Within hybrid DFT (HSE06), the (1 1 4) face of tetragonal Cd3HgTe4 [P-4m2, No. 115] (top layer Cd3HgTe4, then Cd3HgTe4, from the bulk band edges) is found to have an IP of 5.60 eV.
Er on Ca's site in Ca2HfZrO6 [P21/c] was studied in r2SCAN with HSE06 band edges (remark: further charges may be stable), where its number of unpaired spins in the +1 charge state (4f electrons not counted) equals 0.00 and its number of unpaired spins in the 0 charge state (4f electrons not counted) equals 1.
Within DFT (r2SCAN), a neutral vacancy on the Ba sublattice (V_Ba) in monoclinic BaMo3O10 (barium trimolybdate) [P21/c, No. 14] (μ_Ba at the Ba-rich limit) is found to have a Δμ_tot of 0.0 μ_B.
The C–Nb complex (C_O–Nb_Zr) in monoclinic zirconia was studied in hybrid DFT (HSE06), where its metastable (+3/+4) transition level above the valence band equals 2.26 eV, its metastable (+3/+4) transition level below the conduction band equals 2.95 eV, its metastable (+2/+3) triple donor level above the valence band equals 2.76 eV, its metastable (+2/+3) triple donor level below the conduction band equals 2.45 eV, its metastable (+1/+2) double donor level above the valence band equals 2.74 eV and its metastable (+1/+2) double donor level below the conduction band equals 2.46 eV.